Simulation summary

a single Ag adatom on Mo(211); r2SCAN+rVV10 (remark: the slab's magnetism may be an artefact); nearest Mo neighbor distance at the minimum-energy binding site: 2.72 angstrom; height above the topmost atom of the clean surface at the most stable adsorption site: 1.48 angstrom; q_Bader at the most stable adsorption site: -0.35 e; magnitude of the adatom's Hirshfeld magnetic moment (spin only) at the lowest-energy site: 0.01 μ_B